Compound	System	Theory	Bader charge of the Co atom [e]	Total Bader charge of the ligands [e]	Outward displacement of the Co atom [Å]	Length of the Co atom's shortest bond to the surface [Å]	Number of the Co atom's remaining bonds to the surface
(10-14) surface of CoCl2 with one extra CoCl2 unit	added Co atom (originally bonded to 4 Cl) carrying 2 OCH3 (the surface has 2 Cl fewer), lateral cell area of 1.49 nm²	r2SCAN+rVV10	1.20	-1.19	0.52	2.15	1